V2Mo3 (R-3m) | r2SCAN meta-GGA | absorption cross section per unit volume of a small sphere in water from 400 to 700 nm: 10 μm²/μm³ | absorption cross section per unit volume of a small sphere in water from 700 to 1350 nm: 3.6 μm²/μm³
Ba2Ag7Zn (P-4m2) | r2SCAN meta-GGA | absorption cross section per unit volume of a small sphere in water from 400 to 700 nm: 31 μm²/μm³ | absorption cross section per unit volume of a small sphere in water from 700 to 1350 nm: 5.4 μm²/μm³
La3Rh8Sn (R3m) | r2SCAN meta-GGA | absorption cross section per unit volume of a small sphere in water from 400 to 700 nm: 14 μm²/μm³ | absorption cross section per unit volume of a small sphere in water from 700 to 1350 nm: 3.2 μm²/μm³
Y4GaSnN (Cmcm) | r2SCAN meta-GGA | absorption cross section per unit volume of a small sphere in water from 400 to 700 nm: 19 μm²/μm³ | absorption cross section per unit volume of a small sphere in water from 700 to 1350 nm: 5.1 μm²/μm³
ZnAlB (P-3m1) | r2SCAN meta-GGA | absorption cross section per unit volume of a small sphere in water from 400 to 700 nm: 6.7 μm²/μm³ | absorption cross section per unit volume of a small sphere in water from 700 to 1350 nm: 2.2 μm²/μm³
Sc3Ru2Ga4 (C2/m) | r2SCAN meta-GGA | absorption cross section per unit volume of a small sphere in water from 400 to 700 nm: 13 μm²/μm³ | absorption cross section per unit volume of a small sphere in water from 700 to 1350 nm: 4.0 μm²/μm³
Hf3Ti (Pmm2) | r2SCAN meta-GGA | absorption cross section per unit volume of a small sphere in water from 400 to 700 nm: 12 μm²/μm³ | absorption cross section per unit volume of a small sphere in water from 700 to 1350 nm: 4.1 μm²/μm³
Ag8Zn2In (C2/m) | r2SCAN meta-GGA | absorption cross section per unit volume of a small sphere in water from 400 to 700 nm: 22 μm²/μm³ | absorption cross section per unit volume of a small sphere in water from 700 to 1350 nm: 1.0 μm²/μm³
Mg6NbGa12 (R-3) | r2SCAN meta-GGA | absorption cross section per unit volume of a small sphere in water from 400 to 700 nm: 7.1 μm²/μm³ | absorption cross section per unit volume of a small sphere in water from 700 to 1350 nm: 2.0 μm²/μm³
BaZnGa3 (I4mm) | r2SCAN meta-GGA | absorption cross section per unit volume of a small sphere in water from 400 to 700 nm: 13 μm²/μm³ | absorption cross section per unit volume of a small sphere in water from 700 to 1350 nm: 6.2 μm²/μm³
Sr2Mg12Al7 (P-3) | r2SCAN meta-GGA | absorption cross section per unit volume of a small sphere in water from 400 to 700 nm: 8.6 μm²/μm³ | absorption cross section per unit volume of a small sphere in water from 700 to 1350 nm: 2.7 μm²/μm³
La2MgPt2 (P4/mbm) | r2SCAN meta-GGA | absorption cross section per unit volume of a small sphere in water from 400 to 700 nm: 19 μm²/μm³ | absorption cross section per unit volume of a small sphere in water from 700 to 1350 nm: 6.3 μm²/μm³